Q: What does RPA@PBEsol give for Fe2 Ni1 Sn1 [P4/mmm, no. 123] (remark: doubtful: it includes the strain energy of another functional's geometry)?
A: The E_form is -0.09 eV/atom.